Computed values

We ran r²SCAN on Cs2KMoBr3F3 in Fmm2 (remark: doubtful: the cell and its end members may not have kept one structure) and found that its energy of mixing ΔE_mix (reference states: Cs2KMoBr6 and Cs2KMoF6, both in space group Fm-3m) is 59.34 meV/atom.